DFT results

Q: What does r²SCAN+rVV10 give for InAlS3 (#36) (calculated at 600 K)?
A: The median group velocity vg of the heat carriers in the direction of maximum thermal conductivity is 2.2 km s⁻¹ and the median lifetime of phonons carrying heat along the best-conducting direction is 9.8 ps.